Simulation summary

CaAl$_{2}$S$_{4}$ (Fd$\bar{3}$m) by WC -> volume 20.8 Å³/atom
Si$_{2}$As$_{2}$O (Cmc2$_{1}$), (100) biaxial strain, ε = -0.75% by PET-OMat-S (machine-learned potential) -> volume 20.6 Å³/atom
CdZnS2 (P-4m2), +0.75% biaxial strain in the (001) plane by Stillinger-Weber (force field) -> volume 22.3 Å³/atom
Sn$_{4}$PbSi$_{3}$ (Pmm2) by LDA -> volume 28.9 Å³/atom